Task: estimate the PET-OMat-S (machine-learned potential) result for AlBN2 (P3m1).
Answer: ΔHf -0.98 eV atom⁻¹